Q: What does r2SCAN+U give for Ba1 Fe2 Nd2 O7 in P4_2/mnm?
A: The density is 6.79 g/cm³ and the energy above competing phases is -20 meV/atom.